At the an independent-particle absorption spectrum (r²SCAN, shifted to G0W0's gap) level, tetragonal ordered Mg$_{0.2}$Cd$_{0.8}$Se (I$\bar{4}$) shows a limiting solar efficiency of a film 30 nm thick of 4.68 %, a theoretical height of the onset of absorption above the band gap of 0.02 eV, a birefringence at 589 nm of 0.002 and a refractive index at 589 nm of 2.54.
At the an independent-particle absorption spectrum (r²SCAN+rVV10, shifted to HSE06's gap) level, tetragonal ordered AlSb$_{0.5}$As$_{0.5}$ (I$\bar{4}$2d) shows a limiting solar efficiency of a film 30 nm thick of 2.42 %, a theoretical height of the onset of absorption above the band gap of 0.81 eV, a birefringence at 589 nm of 0.004 and a refractive index at 589 nm of 3.39.
According to an independent-particle absorption spectrum (r²SCAN+rVV10, shifted to HSE06's gap), tetragonal ZnIn$_2$SnP$_4$ (I$\bar{4}$2m) has a limiting solar efficiency of a film 30 nm thick of 9.3 %, a theoretical height of the onset of absorption above the band gap of 0.06 eV, a birefringence at 589 nm of 0.016 and a refractive index at 589 nm of 3.53.
According to an independent-particle absorption spectrum (r²SCAN+rVV10, shifted to HSE06's gap), tetragonal YAgTe$_2$ (P$\bar{4}$2$_1$m) has a limiting solar efficiency of a film 30 nm thick of 7.46 %, a theoretical height of the onset of absorption above the band gap of 0.50 eV, a birefringence at 589 nm of 0.081 and a refractive index at 589 nm of 3.71.